First-principles data

Formula & Method & Remark & Result \\
\hline
single K atom on free-standing ML 1H-WSe2 with a pair of nearest-neighbour vacant Se columns & RPBE on r2SCAN+rVV10 geometries & the same calculation in r2SCAN+rVV10 missed its lab check & E_bind at the most favourable binding site, free-atom reference, positive when bound 1.96 eV; relative energy of the permeation transition state (reference: isolated atom) 0.86 eV; lowest-energy-site energy with respect to an adatom on the pristine monolayer -1.50 eV; relative energy of the pass-through transition state (zero: adatom on pristine sheet) 1.33 eV \\
single Hf atom on freestanding 1T-ZrS2 monolayer with one S vacancy in the top S layer & rev-vdW-DF2 on r2SCAN+rVV10 geometries & the same calculation in r2SCAN+rVV10 missed its lab check; a lower state that displaces an atom of the sheet isn't counted; a site away from the opening is lower & E_bind at the most favourable binding site, free-atom reference, positive when bound 5.71 eV; lowest-energy-site energy with respect to an adatom on the pristine monolayer -0.10 eV \\